First-principles data

At the r2SCAN meta-GGA level, Tb3GaTe2 in C2/m shows a modulus of rigidity (G) of 36 GPa and an elastic modulus (E) of 89 GPa.
At the r2SCAN+rVV10 level, KLiGeF6 in P312 shows a compression modulus of 36 GPa.
According to HSE06 hybrid DFT, K2AuSb in Cmcm has a calculated Eg of 1.47 eV.
According to r2SCAN0, PdB₂O₄ in I4̄2d has a calculated Eg of 4.12 eV.
According to phonons alone in r2SCAN, at 300 K, Nb₃Cu₂ in I4/mmm has an electron mean free path λ at 300 K (r2SCAN, with any SOC correction) of 6.0 nm and a resistivity due to phonon scattering at 300 K, calculated with the r2SCAN functional and any correction for spin-orbit interaction of 20.51 μΩ·cm.
According to r2SCAN+D4, α-zinc pyrovanadate has a formation energy from the elements of -2.27 eV/atom.
According to r2SCAN meta-GGA, Ti6N5 in C2/m has a crystal density of 5.23 g/cm^3, an energy relative to the most stable decomposition products of -31 meV atom⁻¹, an E_coh of 6.59 eV/atom and a density of states at the Fermi level of 0.45 per eV per atom.
At the Meep, on r2SCAN+U with the gap of HSE06 level, LuCrO₄ in I4₁/amd shows a wire-grid polarisation extinction ratio for 193 nm light of 25.0 dB and a wire-grid transmission for the passed polarisation at 193 nm of 27 %.
When Sb2Te3 (R-3m) is measured, the thermal conductivity is 1.63 W/(m K) (300 K, p-type). According to Boltzmann equation in r2SCAN+rVV10, diantimony tritelluride (Sb₂Te₃) in R3̄m has a fractional contribution of intermode tunnelling to κph at T = 300 K from the phonon Boltzmann equation in r2SCAN of 10.00 %, a ratio of largest to smallest principal lattice thermal conductivity at 300 K from the phonon Boltzmann equation at the r²SCAN level of 2.88, a smallest eigenvalue of the κL tensor at 300 K (r2SCAN-BTE) of 0.71 W/(m·K), a mean phonon Γ/ω at 300 K (r2SCAN BTE) of 3.20 % and an average lattice thermal conductivity at 300 K (r2SCAN+rVV10) of 1.6 W/(m·K).
According to r2SCAN+rVV10, Zn₃Al₂Te₆ in C2 (temperature: 300) has a r2SCAN-BTE phonon thermal conductivity at 300 K, maximised over all directions of 5.87 W/(m·K), an average lattice thermal conductivity κL at 300 K without isotope scattering (Boltzmann transport equation, r2SCAN) of 5.66 W/(m·K), a relative weight of four-phonon processes in the scattering of heat-conducting phonons at 300 K (r2SCAN Boltzmann transport) of 9.3 %, a κ-weighted median phonon MFP (r2SCAN, BTE, 300 K) of 112.7 nm, a κ_lat along the a axis at 300 K from the phonon Boltzmann equation in r2SCAN of 5.58 W/(m·K) and a lattice thermal cond. κ_latt ∥ b (T = 300 K, r2SCAN, Boltzmann eq.) of 5.16 W/(m·K).
At the r2SCAN meta-GGA level, Mn₅B₆ in Cmmm shows a site magnetic moment (max.) of 2.43 Bohr magnetons, a saturation magnetic polarisation Js of 1.46 T, an absolute value of the spin polarization at EF of 23 % and a ferromagnetic stabilization energy relative to the lowest competing magnetic order of 8 meV per magnetic atom.
According to r2SCAN+rVV10, ordered Hg₀.₈Zn₀.₂Se in R3m has a crystal density of 7.59 g/cm^3, an energy relative to the most stable decomposition products of 40 meV atom⁻¹ and an E_coh of 2.14 eV/atom.